Simulation summary

## RuRhZnSb (space group F-43m)
HSE06 results
calculated band gap including spin-orbit coupling: 0.00 eV

## SrIr2B2 (space group Fddd)
r²SCAN results
calculated band gap including spin-orbit coupling: 0.00 eV

## YCu2Sb2O4S2 (space group I4/mmm)
r²SCAN+rVV10 results
calculated band gap including spin-orbit coupling: 0.00 eV

## CaAgAu (space group C2/m)
r²SCAN results
calculated band gap including spin-orbit coupling: 0.00 eV

## ScAl7N8 (space group Cm)
HSE06 results
calculated band gap including spin-orbit coupling: 5.34 eV

## SrWMnP2 (space group I-4m2)
r²SCAN results
calculated band gap including spin-orbit coupling: 0.00 eV

## MgSn3Se4 (space group R-3m)
HSE06 results
calculated band gap including spin-orbit coupling: 0.00 eV

## Ti4TaNb2 (space group P-1)
r²SCAN results
calculated band gap including spin-orbit coupling: 0.00 eV

## HfTi5In6 (space group Immm)
r²SCAN results
calculated band gap including spin-orbit coupling: 0.00 eV

## Sr2Rh4Sn3Bi (space group P-4m2)
r²SCAN results
calculated band gap including spin-orbit coupling: 0.00 eV

## UPoO (space group P4/nmm)
r²SCAN+rVV10 results
calculated band gap including spin-orbit coupling: 0.00 eV

## AuSb (space group P6_3/mmc)
r²SCAN results
calculated band gap including spin-orbit coupling: 0.00 eV

## LaRhPdSbAs (space group P4/nmm)
r²SCAN results
calculated band gap including spin-orbit coupling: 0.00 eV

## HfNiIrIn (space group F-43m)
r²SCAN results
calculated band gap including spin-orbit coupling: 0.00 eV

## Co5PtS8 (space group F-43m)
r²SCAN results
calculated band gap including spin-orbit coupling: 0.00 eV

## AcPdAs (space group P6_3/mmc)
HSE06 results
calculated band gap including spin-orbit coupling: 0.00 eV

## Rb4RhSbCl12 (space group P4/mmm)
HSE06 results
calculated band gap including spin-orbit coupling: 1.15 eV

## Rb8Au5Br (space group I-4)
r²SCAN results
calculated band gap including spin-orbit coupling: 0.00 eV

## RbTl4F12 (space group Im-3m)
r²SCAN results
calculated band gap including spin-orbit coupling: 0.00 eV

## UZrPN2 (space group P3m1)
r²SCAN results
calculated band gap including spin-orbit coupling: 0.00 eV

## Pd3SbAs (space group C2/m)
r²SCAN results
calculated band gap including spin-orbit coupling: 0.00 eV

## Ba3Ta4O12 (space group Im-3m)
HSE06 results
calculated band gap including spin-orbit coupling: 0.00 eV

## LaHg3 (space group P63/mmc)
r²SCAN results
calculated band gap including spin-orbit coupling: 0.00 eV

## Hf3ZrSb2As2 (space group P3m1)
r²SCAN results
calculated band gap including spin-orbit coupling: 0.00 eV